Calculated properties

| Formula | Space group | Functional | Result |
|---|---|---|---|
| monoclinic vanadium(IV) carbonate | P2<sub>1</sub>/c, monoclinic | r2SCAN+U | effective density of states for holes at T = 300 K 3e+20 per cm³; separation of the two highest valence bands in the VBM spin channel 0.01 eV; E<sub>VBM</sub> − E<sub>VBM</sub>(opposite spin) 0.68 eV |
| Pu(TeO3)2 | P21/c | r2SCAN meta-GGA | effective density of states for holes at T = 300 K 4.8e+20 per cm³; separation of the two highest valence bands in the VBM spin channel 0.00 eV; E<sub>VBM</sub> − E<sub>VBM</sub>(opposite spin) 0.56 eV |
| C₄H₆EuN₃O₇ | P3₂21 | r2SCAN+rVV10 | effective density of states for holes at T = 300 K 6.3e+20 per cm³; separation of the two highest valence bands in the VBM spin channel 0.06 eV; E<sub>VBM</sub> − E<sub>VBM</sub>(opposite spin) 0.04 eV |
| orthorhombic LiBaEuO<sub>3</sub> | Cmcm, orthorhombic | r2SCAN meta-GGA | effective density of states for holes at T = 300 K 1.8e+20 per cm³; separation of the two highest valence bands in the VBM spin channel 0.00 eV; E<sub>VBM</sub> − E<sub>VBM</sub>(opposite spin) 1.17 eV |
| triclinic C<sub>15</sub>H<sub>11</sub>AgCl<sub>3</sub>N<sub>5</sub>O<sub>3</sub> | P-1, triclinic | r2SCAN+rVV10 | effective density of states for holes at T = 300 K 1.2e+21 per cm³; energy separation between the two highest valence bands 0.30 eV |
| RaPuF6 | R-3m | r2SCAN meta-GGA | effective density of states for holes at T = 300 K 1.4e+21 per cm³; separation of the two highest valence bands in the VBM spin channel 0.24 eV; E<sub>VBM</sub> − E<sub>VBM</sub>(opposite spin) 2.58 eV |
| trigonal CsRbNpCl<sub>6</sub> | P-31c, trigonal | r2SCAN+rVV10 | effective density of states for holes at T = 300 K 1.7e+21 per cm³; separation of the two highest valence bands in the VBM spin channel 0.00 eV; E<sub>VBM</sub> − E<sub>VBM</sub>(opposite spin) 0.99 eV |
| monoclinic Ca<sub>2</sub>Ag<sub>2</sub>F<sub>7</sub> | C2/m, monoclinic | r2SCAN meta-GGA | effective density of states for holes at T = 300 K 4.5e+20 per cm³; separation of the two highest valence bands in the VBM spin channel 0.70 eV; E<sub>VBM</sub> − E<sub>VBM</sub>(opposite spin) 0.22 eV |
| monoclinic C<sub>14</sub>H<sub>19</sub>N<sub>2</sub>O<sub>2</sub> | Cc, monoclinic | r2SCAN+rVV10 | effective density of states for holes at T = 300 K 8.4e+20 per cm³; separation of the two highest valence bands in the VBM spin channel 0.00 eV; E<sub>VBM</sub> − E<sub>VBM</sub>(opposite spin) 0.87 eV |
| Cs2Mg3MoF12 | C2/m | r2SCAN+U | effective density of states for holes at T = 300 K 1.3e+21 per cm³; separation of the two highest valence bands in the VBM spin channel 0.10 eV; E<sub>VBM</sub> − E<sub>VBM</sub>(opposite spin) 1.06 eV |
| Eu6SeO12 | R-3 | r2SCAN meta-GGA | effective density of states for holes at T = 300 K 5.8e+20 per cm³; separation of the two highest valence bands in the VBM spin channel 0.01 eV; E<sub>VBM</sub> − E<sub>VBM</sub>(opposite spin) 1.12 eV |
| C12H22Co5O14 | P-1 | r2SCAN+rVV10 | effective density of states for holes at T = 300 K 8.1e+20 per cm³; separation of the two highest valence bands in the VBM spin channel 0.01 eV; E<sub>VBM</sub> − E<sub>VBM</sub>(opposite spin) 0.09 eV |
| trigonal Cs<sub>2</sub>CuVCl<sub>6</sub> | P-3m1, trigonal | r2SCAN+U+rVV10 | effective density of states for holes at T = 300 K 1.3e+21 per cm³; separation of the two highest valence bands in the VBM spin channel 0.00 eV; E<sub>VBM</sub> − E<sub>VBM</sub>(opposite spin) 0.11 eV |
| Rb2GaVF6 | R-3m | r2SCAN+U | effective density of states for holes at T = 300 K 2.5e+21 per cm³; separation of the two highest valence bands in the VBM spin channel 0.00 eV; E<sub>VBM</sub> − E<sub>VBM</sub>(opposite spin) 0.61 eV |
| rhombohedral Cs<sub>2</sub>ScPu<sub>3</sub>O<sub>12</sub> | R-3m, rhombohedral | r2SCAN meta-GGA | effective density of states for holes at T = 300 K 6.3e+20 per cm³; separation of the two highest valence bands in the VBM spin channel 0.00 eV; E<sub>VBM</sub> − E<sub>VBM</sub>(opposite spin) 0.75 eV |
| monoclinic V<sub>2</sub>O<sub>3</sub>F | C2, monoclinic | r2SCAN+U | effective density of states for holes at T = 300 K 7.8e+20 per cm³; separation of the two highest valence bands in the VBM spin channel 0.02 eV; E<sub>VBM</sub> − E<sub>VBM</sub>(opposite spin) 1.81 eV |